We ran HSE06 on SnGeTa2O6 (C2) (remark: doubtful: it includes the strain energy of another functional's geometry) and found that its alloy formation enthalpy from the C2 parent compounds SnTaO<sub>3</sub> and GeTaO<sub>3</sub> is -6.591 meV/atom.